compound	symmetry	case	theory	result
ordered CoNiSi0.5Ge1.5	#6	1/1 SL	DFT-PBE	density of electronic states g(E) within roughly 0.4 eV on either side of the Fermi level 0.417 states/eV per atom
ordered Zr0.5Ti0.5Se2	#164	1/1 SL	DFT-r2SCAN	density of electronic states g(E) within roughly 0.4 eV on either side of the Fermi level 0.186 states/eV per atom
WNb	#221	1/1 SL	DFT-PBE	density of electronic states g(E) within roughly 0.4 eV on either side of the Fermi level 0.671 states/eV per atom
ordered TiTa0.5Nb0.5Mo2	#10	1/1 SL	r2SCAN+SOC	density of electronic states g(E) within roughly 0.4 eV on either side of the Fermi level 0.995 states/eV per atom
Mo2VTaTi2	#51	2/2 SL	DFT-PBE	density of electronic states g(E) within roughly 0.4 eV on either side of the Fermi level 0.887 states/eV per atom
TiZrN2	P-6m2	-	DFT-PBEsol	density of electronic states g(E) within roughly 0.4 eV on either side of the Fermi level 0.292 states/eV per atom
Ag2CuIn	Pmm2	-	DFT-r2SCAN	density of electronic states g(E) within roughly 0.4 eV on either side of the Fermi level 0.280 states/eV per atom
NbTaSi4	F222	-	DFT-r2SCAN	density of electronic states g(E) within roughly 0.4 eV on either side of the Fermi level 0.271 states/eV per atom
NbTaCN	#150	1/1 SL	DFT-PBE	density of electronic states g(E) within roughly 0.4 eV on either side of the Fermi level 0.386 states/eV per atom
PdNiCo2GeSi3	#6	1/1 SL	DFT-r2SCAN	density of electronic states g(E) within roughly 0.4 eV on either side of the Fermi level 0.294 states/eV per atom
CrVW2N4	#25	2/2 SL	DFT-PBEsol	density of electronic states g(E) within roughly 0.4 eV on either side of the Fermi level 0.550 states/eV per atom
ordered Hf0.5Ti0.5	#187	3/3 SL	SCAN	density of electronic states g(E) within roughly 0.4 eV on either side of the Fermi level 0.989 states/eV per atom
ZrTiN	Pmn21	-	DFT-PBEsol	density of electronic states g(E) within roughly 0.4 eV on either side of the Fermi level 0.546 states/eV per atom
ordered Ba0.5Sr0.5PtAs	#164	1/1 SL	DFT-r2SCAN	density of electronic states g(E) within roughly 0.4 eV on either side of the Fermi level 0.508 states/eV per atom
Tl2Sr	#194	-	DFT-PBEsol	density of electronic states g(E) within roughly 0.4 eV on either side of the Fermi level 0.292 states/eV per atom
Hf4CN	I-4m2	-	DFT (LDA)	density of electronic states g(E) within roughly 0.4 eV on either side of the Fermi level 0.459 states/eV per atom
CuCo	#123	1/1 SL	DFT-PBE	density of electronic states g(E) within roughly 0.4 eV on either side of the Fermi level 1.048 states/eV per atom; degree of spin polarisation around EF -68.10 %; highest spin magnetic moment among all atomic sites 1.707 μ_B; Drude plasma energy ħω_p averaged over directions 6.356 eV; ħω_p,ab 6.324 eV; ħω_p,c 6.419 eV
PbSnGe2P2As2	#8	2/2 SL	DFT-PBE	density of electronic states g(E) within roughly 0.4 eV on either side of the Fermi level 0.328 states/eV per atom
Ni2Pt2Co2FeMn	#47	2/2 SL	DFT-PBE	density of electronic states g(E) within roughly 0.4 eV on either side of the Fermi level 0.970 states/eV per atom; degree of spin polarisation around EF -25.88 %; highest spin magnetic moment among all atomic sites 3.317 μ_B
ordered Hf0.5Zr0.5Co2	#216	1/1 SL	vdW-DF2	density of electronic states g(E) within roughly 0.4 eV on either side of the Fermi level 1.439 states/eV per atom
Zn4Ni2PtPd	#47	2/2 SL	DFT-r2SCAN	density of electronic states g(E) within roughly 0.4 eV on either side of the Fermi level 0.282 states/eV per atom
Mn2Al2SiGe	P4/nmm	2 + 2 superlattice	DFT-PBEsol	density of electronic states g(E) within roughly 0.4 eV on either side of the Fermi level 0.523 states/eV per atom; degree of spin polarisation around EF -36.54 %; highest spin magnetic moment among all atomic sites 1.904 μ_B
NbVTaCN2	#38	1/1 SL	DFT-r2SCAN	density of electronic states g(E) within roughly 0.4 eV on either side of the Fermi level 0.289 states/eV per atom
RuCoZnGe	F-43m	-	DFT-r2SCAN	density of electronic states g(E) within roughly 0.4 eV on either side of the Fermi level 0.390 states/eV per atom